Computed values

LaPrSc₂Pt₄Ge₄ (space group No. 12) by DFT (PBEsol) => mass per unit volume 10.45 g/cc, mean nearest-neighbour distance 2.680 Å, lattice constant a 15.86 Å, unit-cell edge length b 4.345 Å, c lattice constant 7.550 Å, β (conventional cell) 118.4 °
TiCoAl (space group No. 107) by rMS-RPBEl => D(E) averaged from about 0.4 eV below to about 0.4 eV above EF 0.915 states/eV per atom